First-principles data

In2Rh3Mg [P-3m1, trigonal], (10-10) surface, 3.9 Å slab by DFT (r2SCAN) → average nearest-neighbor distance 2.646 Å, distance between the top and bottom atomic planes of the slab 2.829 Å, shortest interatomic contact 2.622 Å
Zn2Cu7, thin film exposing the (10-10) face, ≈12 Å thick, Cu → Au substitution at the outermost Cu sites by DFT-PBEsol → average nearest-neighbor distance 2.442 Å, separation of the outermost nuclei along the surface normal 10.60 Å, distance from a substituent to the closest unsubstituted atom of the slab 2.620 Å
Cu3Pt4W [I4/mmm, tetragonal], (100) surface, 5.8 Å slab by DFT (r2SCAN) → average nearest-neighbor distance 2.617 Å, distance between the top and bottom atomic planes of the slab 4.085 Å, shortest interatomic contact 2.584 Å
BiSc3Te2 [I4/mmm, tetragonal], (110) surface, 8.8 Å slab by DFT (r2SCAN) → average nearest-neighbor distance 2.869 Å, distance between the top and bottom atomic planes of the slab 6.479 Å, shortest interatomic contact 2.749 Å
GaCuV2 [P2_1/m, monoclinic], (001) surface, 8.3 Å slab by DFT (r2SCAN) → average nearest-neighbor distance 2.543 Å, distance between the top and bottom atomic planes of the slab 6.312 Å, shortest interatomic contact 2.542 Å
vanadium metal [Fd-3m, cubic], (001) surface, 6.3 Å slab by DFT (r2SCAN) → average nearest-neighbor distance 2.326 Å, distance between the top and bottom atomic planes of the slab 5.092 Å, shortest interatomic contact 1.942 Å
AgF [P63/mmc], (10-10) surface, 5.3 Å film by DFT (r2SCAN) (remark: doubtful: the cell's symmetry or starting geometry may have kept it from a lower structure) → average nearest-neighbor distance 2.313 Å
Al4RuMo [Cmmm, orthorhombic], (010) surface, 16.9 Å slab by DFT-PBEsol → average nearest-neighbor distance 2.581 Å, distance between the top and bottom atomic planes of the slab 15.24 Å, shortest interatomic contact 2.532 Å
NiRhLaP2 [P4/nmm, tetragonal], (100) surface, 10.2 Å slab by DFT (r2SCAN) → average nearest-neighbor distance 2.419 Å, distance between the top and bottom atomic planes of the slab 8.724 Å, shortest interatomic contact 2.165 Å
Sn4NiCo [R-3m, rhombohedral], (11-20) surface, 6.5 Å slab by DFT (r2SCAN) → average nearest-neighbor distance 2.611 Å, distance between the top and bottom atomic planes of the slab 4.520 Å, shortest interatomic contact 2.558 Å
Ta2CrS5Se [Cm], sheet, 2 layers by r²SCAN+D3(BJ) → average nearest-neighbor distance 2.420 Å, separation of the outermost nuclei along the surface normal 9.402 Å, average interlayer spacing 6.189 Å
wolframite-type ferrous tungstate, (001) surface, 9.8 Å slab by DFT (r2SCAN) → average nearest-neighbor distance 1.842 Å, distance between the top and bottom atomic planes of the slab 10.05 Å, shortest interatomic contact 1.714 Å
MoVSi, thin film exposing the (10-10) face, ≈12-Å-thick layer with the outermost V substituted by Nb, indices in the ordered crystal's lattice basis by DFT-PBEsol → average nearest-neighbor distance 2.463 Å, separation of the outermost nuclei along the surface normal 9.895 Å, distance from a substituent to the closest unsubstituted atom of the slab 2.495 Å
In3Zn2 [P4/mbm, tetragonal], (100) surface, 14.4 Å slab by DFT (r2SCAN) → average nearest-neighbor distance 2.726 Å, distance between the top and bottom atomic planes of the slab 13.19 Å, shortest interatomic contact 2.520 Å
NiZnLaGe2 [I-4m2, tetragonal], (100) surface, 4.1 Å slab by DFT (r2SCAN) → average nearest-neighbor distance 2.525 Å, distance between the top and bottom atomic planes of the slab 2.951 Å, shortest interatomic contact 2.366 Å
AuPd2RhMg4 [R-3m, rhombohedral], (11-20) surface, 8.9 Å slab by DFT (r2SCAN) → average nearest-neighbor distance 2.666 Å, distance between the top and bottom atomic planes of the slab 7.111 Å, shortest interatomic contact 2.604 Å